First-principles data

Q: What does r2SCAN meta-GGA give for Sc4PdPtCu2 [R-3m]?
A: The reflection dip wavelength λ_dip is 440 nm and the reflectance at the local minimum of the reflection spectrum is 22 %.

Q: What does r²SCAN+U+rVV10 give for Rb3Mo2Br9 [P63/mmc]?
A: The mean atoms-in-molecules (AIM) charge on Rb is 0.87 e, the mean atoms-in-molecules (AIM) charge on Mo is 1.50 e and the mean atoms-in-molecules (AIM) charge on Br is -0.62 e.

Q: What does r²SCAN+rVV10 give for KIn2PaCl8 [P2/m]?
A: The volume per atom is 32.8 Å^3/atom.

Q: What does r²SCAN+rVV10 give for La2YSe3 [P-3m1]?
A: The reflectance at a wavelength of 450 nm is 16 %, the reflectance at a wavelength of 550 nm is 33 %, the reflectance at a wavelength of 633 nm is 51 % and the reflectance at a wavelength of 650 nm is 56 %.

Task: estimate the r2SCAN meta-GGA result for Nb2Fe3Ir [R-3m].
Answer: absolute local spin moment on Fe including SOC 2.71 Bohr magnetons

Task: estimate the r2SCAN meta-GGA result for NbNi6Zn [P4/mmm].
Answer: mean atoms-in-molecules (AIM) charge on Nb 1.29 e, mean atoms-in-molecules (AIM) charge on Ni -0.27 e and mean atoms-in-molecules (AIM) charge on Zn 0.31 e

Q: What does r2SCAN meta-GGA give for Y2Zr2O7 [C2/m]?
A: The calculated bandgap is 4.96 eV.

Task: estimate the r²SCAN+rVV10 result for C14H20N2O2 [P2_1/c].
Answer: per-atom electron population of the occupied N(2p) states 3.3 and barycentre of the filled part of the N 2p band referenced to the valence band edge Ev -4.83 eV

Task: estimate the r2SCAN meta-GGA result for Sc4PTe3 [Cmmm].
Answer: bare conduction-electron plasma energy Ep 2.68 eV, minimum unscreened plasma energy over polarizations 2.09 eV, lowest plasmon frequency 16.87 eV, fraction of incident sunlight absorbed by an opaque specimen 61 %, visible light transmittance of a 10 nm film 51 % and spectral width of the hyperbolic regime 0.00 eV

Task: estimate the r2SCAN meta-GGA result for Nb15MoO41 [C2].
Answer: g(EF) 0.095 per eV per atom

Q: What does r2SCAN meta-GGA give for Sr4MgRu3O12 [Im-3m]?
A: The E_form is -2.23 eV per atom.

Q: What does HSE06 hybrid DFT give for ordered Rb0.375K0.625H [R-3m]?
A: The calculated bandgap is 3.99 eV.

Task: estimate the r2SCAN meta-GGA result for Nb6WGa [Pm-3].
Answer: ε″ (interband, 0.5 eV) 150, ε″ (interband, 0.75 eV) 98, ε″ (interband, 1 eV) 73, ε″ (interband, 1.25 eV) 54, ε″ (interband, 1.5 eV) 44 and ε″ (interband, 2 eV) 28

Q: What does r²SCAN+rVV10 shifted to the HSE06 gap give for C2H6NI2 [P-1]?
A: The zero-frequency electronic refractive index is 2.16, the optical dielectric constant is 4.68, the 589 nm refractive index is 2.49, the birefringence in the long-wavelength limit is 1.021, the birefringence at 589 nm is 1.679 and the direct-transition absorption onset at α = 1 × 10⁴ cm⁻¹ is 2.63 eV.

Task: estimate the r2SCAN meta-GGA result for TaVGe [P-62m].
Answer: ε″ (interband, 0.5 eV) 46, ε″ (interband, 0.75 eV) 36, ε″ (interband, 1 eV) 30, ε″ (interband, 1.25 eV) 27, ε″ (interband, 1.5 eV) 32 and ε″ (interband, 2 eV) 28

Q: What does r²SCAN + SOC give for GeO [Pbcm]?
A: The valence-band spin splitting is 0.00 meV, the VB spin-splitting coefficient α is 0.00 eV Å, the conduction-band spin splitting is 0.00 meV and the conduction-band spin-splitting coefficient α is 0.00 eV Å.

Q: What does r²SCAN+rVV10 give for VSbS4 [C2/m]?
A: The volume per atom is 21.1 Å^3/atom.

Task: estimate the r2SCAN meta-GGA result for SrAgAu [C2/m].
Answer: volume per atom 25.0 Å^3/atom

Q: What does r2SCAN meta-GGA give for Cs2MgFe(CN)6 [Fm-3m]?
A: The inverse volume compressibility is 54.8 GPa.

Task: estimate the r2SCAN meta-GGA result for Mn3FeAs4 [P2/m].
Answer: g(EF) 0.42 per eV per atom

Q: What does r2SCAN meta-GGA give for LaRhPO [P4/nmm]?
A: The optical absorption per unit volume of a small spherical particle in water between 400 and 700 nm is 12 μm²/μm³ and the optical absorption per unit volume of a small spherical particle in water between 700 and 1350 nm is 9.9 μm²/μm³.

Task: estimate the r²SCAN shifted to the HSE06 gap result for SrNpTiO6 [P-31c].
Answer: zero-frequency electronic refractive index 2.04, optical dielectric constant 4.16, 589 nm refractive index 2.10, birefringence in the long-wavelength limit 0.220, birefringence at 589 nm 0.247 and constringence 26

Q: What does r2SCAN meta-GGA give for GaAl2CrS6 [C2/c]?
A: The m* of holes at 12° from the a-axis is 0.96 m0, the b-axis hole mass mh,b is 1.8 m0 and the mh at 12° to the (001) plane normal is 3.0 m0.

Q: What does HSE06 hybrid DFT give for C19H14N4OS [P-1]?
A: The calculated bandgap is 2.89 eV.